Computed values

(100)-oriented Fe3Ir surface (Pmmn), 4.0 Å film; PBEsol; DOS near E_F (about ±0.2 eV) 1.741 states/eV per atom; spin polarisation of the electronic states near the Fermi level -14.17 %; maximum local spin moment 2.529 μB